amorphous SiO2 surface with 4.1 OH groups per square nanometer, reaction O-H* + SiMe2Cl2 → O-SiMe2Cl* + HCl (first ligand exchange), 1.45 nm² cell by transition-state theory on r²SCAN+rVV10 (remark: this method missed its lab check on barriers; one patch of a glass that a learned potential made) => decadic logarithm of the rate of passage over the barrier (s⁻¹ per empty site) starting from gas at 1 Torr and 100 °C -6.8, decadic logarithm of the rate of passage over the barrier (s⁻¹ per empty site) starting from gas at 1 Torr and 200 °C -5.3, decadic logarithm of the rate of passage over the barrier (s⁻¹ per empty site) starting from gas at 1 Torr and 300 °C -4.3, decadic logarithm of the rate of passage over the barrier (s⁻¹ per empty site) starting from gas at 1 Torr and 400 °C -3.6, log_10 k(100 °C) for barrier crossing by the adsorbed reactant (k in s⁻¹) -5.4, log_10 k(200 °C) for barrier crossing by the adsorbed reactant (k in s⁻¹) -1.8
YAG (Y3Al5O12) (space group #230), interstitial Fe, with the pure elements as reservoirs by hybrid DFT (HSE06) (remark: a lower state may be missing; a hybrid suits this metal reservoir poorly; not checked against measurements) => formation energy with the Fermi level at midgap 2.92 eV, equilibrium charge state for a mid-gap Fermi level 2 e, ΔEf(q = +4) with the Fermi energy at the VBM -5.30 eV, ΔEf(q = +3) with the Fermi energy at the VBM -5.29 eV, ΔEf(q = +2) with the Fermi energy at the VBM -3.37 eV, ΔEf(q = +1) with the Fermi energy at the VBM 1.11 eV
orthorhombic HfO2 (space group #29), H–Sr defect pair (H_i–Sr_Hf), charge -3, C1 symmetry, local vibrational mode: the 2nd highest of 3 by DFT (r2SCAN) => harmonic frequency shift on replacing the defect's hydrogen with deuterium -356.2 cm⁻¹, H/D wavenumber ratio in the harmonic approximation on deuteration of the defect 1.381
MnCl2(10-14), reaction Mn* + 2 Cl* + 2 PF3(g) → Mn vacancy + MnCl2(PF3)2(g) at a top Mn atom (originally bonded to 5 Cl), 1.58 nm² cell by RPBE//r²SCAN+rVV10 (remark: not checked against measurements) => ΔE_rxn per atom removed (overall reaction) 0.98 eV
amorphous multicomponent oxide with In, Ga and Zn cations in a mole ratio of 2:1:1, In atom (bonded to 5 O at 2.07 to 2.25 Å), defect-free, quenched sample 8 by DFT (r2SCAN) (remark: such values missed their lab check, which had only other elements; a learned potential made the glass) => ¹¹⁵In C_Q 129 MHz, quadrupolar asymmetry parameter ηQ 0.64
uncoated ZrN(100) substrate, ordered monolayer of the thiol C6H6S (R-SH → RS* + ½ H2, R = phenyl), 3.18 molecules per nm², 1 per cell by r²SCAN+rVV10 on rev-vdW-DF2 geometries (remark: this kind of calculation missed its lab check; such changes were mostly too negative) => work function difference (coated minus uncoated) 1.01 eV
elementary step CH3CH2I* → CH2CH2I* + H* on EtCp-covered Rh(111) (1.9 EtCp nm⁻²), 1.57 nm² cell by optB88-vdW//rev-vdW-DF2 (remark: the same calculation in rev-vdW-DF2 missed its lab check on clean surfaces' barriers; the barrier may be too high, as the path starts above the reactants' lowest state; any barrier to entering the layer is left out; only an estimate, as no saddle converged; a reactant or product has no intact minimum; further bonds break past the saddle) => Ea,app (from the gas-phase reactant) -0.07 eV
amorphous Al2O3 with an unpassivated surface, ligand transfer O* + NbCl5 → O-NbCl4* + Cl*, which hands Cl to a top Al atom (originally bonded to 3 O), 1.11 nm² cell by ωB97M-V//r²SCAN+rVV10 (remark: not checked against measurements; a halogen has also taken the site of a surface O; one patch of a glass that a learned potential made) => reaction energy from the separated reactants to the product, at the best site found -3.30 eV
gas-phase oxidative addition Ir(hfac)(CO) + H2O -> IrH(hfac)(OH)(CO) (hfac = hexafluoroacetylacetonate), hfac: hexafluoroacetylacetonate by transition-state theory with Eckart tunneling on ωB97M-V//ωB97X-D3(BJ) (remark: this method missed its lab check on rates; overstated, as the saddle lies below the reactants; may be far slower at low pressure) => log10 of the bimolecular rate constant in cm³/(molecule·s) at 100 °C (high-pressure limit) -9.3, log10 of the bimolecular rate constant in cm³/(molecule·s) at 200 °C (high-pressure limit) -9.4, log10 of the bimolecular rate constant in cm³/(molecule·s) at 300 °C (high-pressure limit) -9.9, log10 of the bimolecular rate constant in cm³/(molecule·s) at 400 °C (high-pressure limit) -10.3
amorphous In-Ga-Zn oxide (In:Ga:Zn = 5:1:6), O atom (bonded to 1 In and 3 Zn at 1.96 to 2.22 Å), defect-free, quenched sample 7 by DFT (r2SCAN) (remark: such values missed their lab check; a learned potential made the glass) => ¹⁷O quadrupolar coupling constant C_Q 2.10 MHz, quadrupolar asymmetry parameter ηQ 0.46
regular Si-O bond near the interface of SiO2-covered GaN(1-100), 1.3 Å into the amorphous SiO2 from interface 1, total charge 0, reaction: Si-O + H2O → Si-OH + H-O by RPBE (remark: one path at one site in one model; the bonds that change differ from those named; may include a change elsewhere in the stack; not checked against measurements) => EIS relative to neutral site + H2O(g) 0.57 eV, ΔETS vs. neutral site + H2O(g) 2.71 eV, EFS − E(site⁰) − E(H2O, gas) 0.71 eV
1L Al2Se2Te (α-In2Se3 prototype, bottom→top Se-Al-Te-Al-Se), in a form with sixfold metals and the middle anion centred (AbCaB), on its own relaxed lattice by DFT-PBEsol (remark: not checked against measurements; the gap closes away from the polar form, so it's sensitive to the k-mesh) => energy measured from that of the polar configuration -130.13 meV per 5-atom cell
wurtzite AlN (space group P63mc), Zn on Al's site next to a vacancy of Al, charge 0, spin 1, about Cs symmetry, nucleus: Al with 4 N at 1.84 to 1.89 Å, 1.89 Å from the atom with the most spin, mean of 2 alike by r²SCAN on HSE06 geometries (remark: the ground state is unsure; may be spin-contaminated; the isotropic part lacks core polarization) => isotropic component of the aluminum-27 hyperfine interaction -14.6 MHz, ²⁷Al dipolar hyperfine coupling b (A∥ = a_iso + 2b) 0.49 MHz
hydroxylated bixbyite Y2O3(111), with 3.1 bridging OH per nm², band of the symmetric C-H stretch of CH3 bonded to Si (3 modes per cell) at the reacting site after the step O-H* + SiMe3(NMe2) → O-SiMe3* + HNMe2, 1.9 nm² cell by DFT-PBEsol (remark: not checked against measurements; the product may have lower forms; rough, from few k-points) => infrared intensity per cell, sum of the two in-plane polarizations 30 km/mol
(-111)-oriented monoclinic ZrO2 after surface hydroxylation (4.5 × 10¹⁴ OH/cm² in bridging sites), C atom (bonded to H, C and N; 1.6 Å above the adsorbate-free surface's top heavy atom) of intact adsorbed imidazole, coverage 0.75 per nm² by r²SCAN+rVV10 => r(C-H) 1.08 Å, interatomic distance between bonded C atoms 1.36 Å, r(C-N) 1.38 Å
tetragonal rutile SnO2, H–Ga defect pair (H_i–Ga_Sn), charge 0, Cs symmetry, local vibrational mode: the 2nd highest of 4, a bend or wag of H across its bond to O by DFT (r2SCAN) => proportion of the vibrational mode's kinetic energy localised on the hydrogen of the defect 0.96, vibration angle of the defect's H atom with respect to the c-axis 90 °
wurtzite ZnO (space group #186), Mg–Al defect pair (Mg_Zn–Al_Zn), charge +1, Cs symmetry, local vibrational mode: the 2nd highest of 9 by RPBE at r²SCAN's lattice (remark: its lab check passed, but had no case like this) => wave number within the harmonic approximation 696 cm⁻¹
elementary step BH2OC(CF3)(CHC(CF3)(O))* → BHOC(CF3)(CHC(CF3)(O))* + H* over the Ir(111) slab by optB88-vdW//rev-vdW-DF2 (remark: not checked against measurements; a bond is so stretched that an adsorbate may be little more than its pieces; a lower, chelated state may have been missed) => reaction energy with each species adsorbed separately -0.29 eV
In2O3 (Ia-3) with Se on 1.04% of the O sites (4.8×10²⁰ cm⁻³), periodic array of neutral dopants, at the undoped r2SCAN lattice by DFT (r2SCAN) (remark: not checked against measurements) => mean linear eigenstrain of the cell 0.290 %, (Δa/a)/N_dopant 6.07 Å^3, calculated band gap change due to dopant-induced lattice strain alone -0.049 eV
(2×1) Si0.5Ge0.5(100) with one hydrogen atom chemisorbed on each atom of the surface dimers, etch step (*Si)GeH3 + H(g) → *Si• + GeH4(g) (H• breaking the last Ge-Si back bond, from the Ge side; once the site has reacted with 2 H2), at a site with one Ge that starts bonded to H at 1.53, H at 1.53, H at 1.54 and Si at 2.40 Å, whose 2.40 Å bond breaks, 1.22 nm² cell by HSE06-D3(BJ)//r²SCAN+rVV10 (remark: this method missed its lab check on barriers; no saddle was found; one random arrangement of the alloy; semilocal DFT tends to lower or remove radicals' barriers) => maximum energy increase from any state to any later state along the reaction path, counting desorption 0.37 eV
wurtzite Zn0.67Mg0.33O with Sc on 8.33% of the cation sites and compensating vacancies on 4.17% of the cation sites, stress-free, one quasi-random Zn26Mg16Sc4O48 cell, lowest unconstrained path found for polarization reversal in 48 formula units by DFT (LDA) (remark: not checked against measurements; its saddle is one of uniform reversal) => transition-state energy for polarization switching, relative to the initial polar state 15.0 meV per formula unit
otherwise H-terminated 4H-SiC(000-1) with bilayer steps, reaction BH2* → BH* + H* (decomposition of an adsorbed fragment; the group's H moves to a surface Si atom that is two bonds from its site) at two neighbouring atoms of a step's edge (Si-BH2 and bare Si), 2.62 nm² cell by ωB97M-V//r²SCAN+rVV10 (remark: not checked against measurements) => energy of the products relative to the reactants 0.39 eV
β-Si3N4, Si-site C, net spin 0 μB at charge -2 and 1 μB at charge -3 by HISS (remark: one charge is never the lowest (negative U); other motions may carry the capture; one vibration describes it poorly; the carrier changes its orbital on the way; from an extrapolated curve; such barriers missed their lab check, and real ones can be far lower) => Marcus barrier for hole capture in charge state -3 0.92 eV
Ru(0001), with a quarter layer of O in hcp hollows (2×2), C atom (bonded to 3 H and C; one of 3 alike) of intact adsorbed (3-aminopropyl)triethoxysilane, coverage 0.57 per nm² by r²SCAN ΔSCF on r²SCAN+rVV10 geometries (remark: not checked against measurements; the hole is probably overscreened in this small cell; a charge-transfer final state, so the main line may lie higher) => core-level C 1s binding-energy shift (relative to C bonded to 3 H and C in gaseous APTES, after adding the adsorbate-free surface's work function) 0.97 eV, final-state (screening) part of the C 1s shift (relative to C bonded to 3 H and C in gaseous APTES, after adding the adsorbate-free surface's work function) -0.78 eV